First-principles data

With PBE+U, we obtain for an isolated sheet of InCr3O4Cl4 (#42) (2-layer) a net moment of 0.75 μB per atom.
Calculations on a film, in (11-20) orientation, of CaPbTe2 (slab thickness ca. 9 Å, Miller indices {110} referred to the underlying cubic lattice) with HSE06@PBE yield an ionization potential of 4.94 eV.
With PBE+D3(BJ), we obtain for Cl substituting for Te (next to 3 In and 3 Sb) in a sheet of InSbTe3 (1 in 12) a work function of 4.56 eV.
Calculations on a substitutional In impurity at the Mn site in a sheet of MnNiCl4 (25% In-doped) with hybrid DFT (HSE06) yield a calculated gap between filled and empty levels of 0.470 eV, a net spin moment of the cell of 22 μB and a largest spin moment on one atom of 4.550 μB.
Calculations on antifluorite Be2B with MS2 yield a density of states within about 0.4 eV of the Fermi level of 0.243 states/eV per atom.
With RPBE, we obtain for the (100) facet of ScYO3 (#12) (17.5 Å thick film) an ionization potential of 5.77 eV.
Calculations on the (11-20) facet of Al3P2As (#156) (7.8 Å thick film) with hybrid DFT (HSE06) yield an electron affinity of 4.14 eV.
With DFT (PBEsol), we obtain for the (10-10) facet of trigonal PtBi2 (#157) (17.3 Å thick film) (remark: doubtful: it includes the strain energy of another functional's geometry) a surface energy of 0.83 J/m².
With DFT (r2SCAN), we obtain for a substitutional Bi impurity at the Sn site in SnSiO4 (#20) (1/4 substitution) a net spin moment of the cell of 1 μB and a largest spin moment on one atom of 0.253 μB.
Calculations on Sn substituting for Mo in CrMoN2 (P63/mmc) (1 in 8) with PET-OMat-S (machine-learned potential) yield a substitution energy of 4.51 eV.
With DFT (PBEsol), we obtain for the (100) facet of TiVCo2Si2 (#31) (7.2 Å thick film) a work function of 4.61 eV.
With rSCAN, we obtain for the (100) facet of Na5SrCaP3 (#119) (7.4 Å thick film) (remark: doubtful: the cell's symmetry or starting geometry may have kept it from a lower structure) a work function of 2.85 eV.
Calculations on Te substituting for I in TlI (Cmcm) (1 in 12) with r2SCAN+rVV10 (remark: doubtful) yield a net spin moment of the cell of 0.250 μB and a largest spin moment on one atom of 0.093 μB.
With DFT (PBE), we obtain for SrPd4Pt (#65) a density of states within about 0.4 eV of the Fermi level of 0.845 states/eV per atom and an energy of mixing from SrPt5 and SrPd5 in the P6/mmm structure of -16.26 meV/atom.
Calculations on β-NbNO with DFT (PBEsol) yield an energy of formation of -1.92 eV per atom.
With LDA (VWN), we obtain for an isolated sheet of ZrSeTe (#156) (4-layer) a density of states within about 0.2 eV of the Fermi level of 0.266 states/eV per atom.
With r2SCAN+D3(BJ)-ATM, we obtain for Bi substituting for Ge (site 1 of 5) in Ge5SiN8 (Pm) (1 in 10) a substitution energy of 5.16 eV.
With r2SCAN+D4, we obtain for a film, in (001) orientation, of SrH2 (thickness of about 14 Å, with substitution of the outermost H by F) a calculated band gap of 3.56 eV.
With DFT-LDA, we obtain for the (0001) facet of ε-Fe (9.6 Å thick film) (remark: doubtful) a surface energy of 3.71 J/m². As measured, Fe (phase not stated) has a mean surface energy of 2.1 J/m² (generally measured just below melting point).
With DFT (r2SCAN), we obtain for Zr2SnSiO8 (#2) (remark: doubtful) a mean electron mass of 1.21 electron masses.
Calculations on AuCuSn2 (#164) with DFT (PBE) yield a density of states within about 0.2 eV of the Fermi level of 0.346 states/eV per atom, a mean Fermi velocity of 10.89 10⁵ m/s, a shear modulus (Hill average) of 26.57 GPa, a Young's modulus (Hill average) of 71.37 GPa, an elastic constant C11 of 100.9 GPa and an elastic constant C12 of 67.37 GPa.
Calculations on the (111) surface of Mo (Im-3m) (4.5 Å film) with BLYP (remark: doubtful) yield a density of states within about 0.2 eV of the Fermi level of 0.792 states/eV per atom.
Calculations on an isolated sheet of W3Se5S with rev-vdW-DF2 yield a calculated band gap of 1.63 eV.
With DFT (r2SCAN), we obtain for WMoPt3Al7 (P312) a lattice constant a of 4.942 Å and a lattice constant c of 8.491 Å.